Simulation summary

With HSE, we obtain for tetragonal La4Co2PdAuC2 in I4/mmm (remark: doubtful: the cell and its end members may not have kept one structure) an E_mix (ref. La2CoPdC and La2CoAuC, both P4/mmm) of -1.185 meV atom⁻¹.